Calculated properties

HSE06-D3//r²SCAN+rVV10 predicts that AlMe2(OiPr) adsorbed on bare β-Si3N4(0001) (coverage 0.67 per nm², reacted: split into Al (on N), 2 × CH3 (on Si) and C3H7O (on Si), 2 Al-C and 1 Al-O bonds opened) (remark: not checked against measurements; counts from the monomer, though the vapour can be largely dimers; the surface is metastable, as it has a lower form; other products may be lower) has a ΔE_ads, reactive, from the gas phase (exothermic < 0) of -8.29 eV.
r²SCAN+rVV10 predicts that GaMe3 adsorbed on bare Ge(111), with adatoms and rest atoms (2×2) (coverage 0.60 per nm², reacted: split into GaC2H6 (on Ge) and CH3 (on Ge), 1 Ga-C bond opened) (remark: this method missed its lab check; other products may be lower) has a ΔE_ads, reactive, from the gas phase (exothermic < 0) of -1.84 eV.
vdW-DF2 predicts that AlMe2(OiPr) adsorbed on bare θ-TaN(0001), ending in Ta (coverage 1.12 per nm², reacted: split into AlC5H12O (on Ta) and H (on Ta), 1 C-H bond opened) (remark: the same calculation in r2SCAN+rVV10 missed its lab check; counts from the monomer, though the vapour can be largely dimers; the surface is metastable, as it has a lower form; other products may be lower) has a ΔE_ads, reactive, from the gas phase (exothermic < 0) of -3.46 eV.
r²SCAN+rVV10 gives CF2 adsorbed on fluorinated rutile GeO2(110), with 5.6 terminal F and 5.6 bridging F per nm² (coverage 0.93 per nm², reacted: CF3 (with F from the surface, on Ge)) (remark: not checked against measurements; depends on the slab's thickness; other products may be lower) a ΔE_ads, reactive, from the gas phase (exothermic < 0) of -1.38 eV.
ωB97M-V//r²SCAN+rVV10 gives acetic acid adsorbed on α-cristobalite SiO2(101) with 4.9 Si-H per nm² (coverage 0.61 per nm², reacted: C2H5O2 (with H from the surface, on Si)) (remark: not checked against measurements; other products may be lower) a ΔE_ads, reactive, from the gas phase (exothermic < 0) of -1.57 eV.
HSE06-D3//r²SCAN+rVV10 gives ClF3 adsorbed on bare GaN(10-10) (coverage 1.01 per nm², reacted: split into Cl (on N) and 3 × F (on Ga), 3 Cl-F bonds opened) (remark: not checked against measurements) a ΔE_ads, reactive, from the gas phase (exothermic < 0) of -8.43 eV.
r²SCAN+rVV10 predicts that EtSH adsorbed on bare amorphous HfO2 (coverage 0.84 per nm², reacted: split into C2H5S (on Hf) and H (on O), 1 S-H bond opened) (remark: not checked against measurements; one small patch, and a learned potential made the glass; other products may be lower) has a ΔE_ads, reactive, from the gas phase (exothermic < 0) of -2.15 eV.
r²SCAN+rVV10 gives O3 adsorbed on hydroxylated tetragonal SrTiO3(001), SrO-ended, with 3.3 OH that bridge two Sr and 3.3 lattice OH per nm² (coverage 0.83 per nm², reacted: split into O2 (on Sr) and O (on O and Sr), 1 O-O bond opened) (remark: not checked against measurements; the real surface's reconstruction is left out; the surface is metastable, as it has a lower form; other products may be lower) a ΔE_ads, reactive, from the gas phase (exothermic < 0) of -1.39 eV.
rev-vdW-DF2 gives GaMe3 adsorbed on bare TiC(100) (coverage 0.82 per nm², reacted: split into GaC2H6 (on C) and CH3 (on C and Ti), 1 Ga-C bond opened) (remark: the same calculation in r2SCAN+rVV10 missed its lab check; other products may be lower) a ΔE_ads, reactive, from the gas phase (exothermic < 0) of -1.61 eV.
r²SCAN+rVV10 predicts that HfCp(NMe2)3 adsorbed on bare RuO2(110) (coverage 0.85 per nm², reacted: split into HfC6H18N3 (on O and Ru) and C5H5 (on Ru), 5 Hf-C bonds opened) (remark: this method missed its lab check; the slab's magnetism is unchecked; the slab's magnetism is probably much exaggerated; other products may be lower) has a ΔE_ads, reactive, from the gas phase (exothermic < 0) of -5.33 eV.
rev-vdW-DF2//r²SCAN+rVV10 predicts that trisilylamine adsorbed on fluorinated rutile TiO2(110), with 5.2 terminal F and 5.2 bridging F per nm² (coverage 0.87 per nm², reacted: split into Si3NH7F2 (with F2 from the surface, unbound) and H2 (unbound), 2 Si-H bonds opened and 1 H-H bond formed) (remark: not checked against measurements; electrons probably enter the slab's conduction band, so it's sensitive to the cell and method; depends on the slab's thickness; the surface is metastable, as it has a lower form; other products may be lower) has a ΔE_ads, reactive, from the gas phase (exothermic < 0) of -2.93 eV.
rev-vdW-DF2 gives GaMe3 adsorbed on Pt(111), with a quarter layer of O in fcc hollows (2×2) (coverage 0.94 per nm², reacted: split into GaCH3 (on O and Pt), CH3 (on O) and CH3 (on Pt), 2 Ga-C bonds opened) (remark: not checked against measurements; other products may be lower) a ΔE_ads, reactive, from the gas phase (exothermic < 0) of -3.51 eV.
HSE06-D3//r²SCAN+rVV10 predicts that SiH2Cl2 on AlN(0001) with the top Al atoms 75% OH- and 25% H2O-covered (coverage 1.00 per nm², reacted: split into SiH2Cl (on O) and Cl (unbound), 1 Si-Cl bond opened) (remark: not checked against measurements; the slab has an unscreened polarization field; the surface is metastable, as it has a lower form; other products may be lower) has a ΔE_ads, reactive, from the gas phase (exothermic < 0) of -1.43 eV.
r²SCAN+rVV10 predicts that SiMe3(NMe2) adsorbed on bare 4H-SiC(11-20) (coverage 0.93 per nm², reacted: split into SiC4H12N (on C and Si) and CH3 (on Si), 1 Si-C bond opened) (remark: this method missed its lab check; other products may be lower) has a ΔE_ads, reactive, from the gas phase (exothermic < 0) of -4.23 eV.
RPBE-D3//r²SCAN+rVV10 gives MeOH adsorbed on bare monoclinic ZrO2(001) (coverage 0.93 per nm², reacted: split into CH3O (on Zr) and H (on O), 1 O-H bond opened) (remark: the surface is metastable, as it has a lower form; other products may be lower) a ΔE_ads, reactive, from the gas phase (exothermic < 0) of -1.83 eV.